First-principles data

| Compound | Symmetry | Functional | Remark | Highest Γ-point phonon frequency [cm⁻¹] |
|---|---|---|---|---|
| Hg4S3Se | I4/mmm, tetragonal | optB88-vdW | without LO-TO splitting | 220 |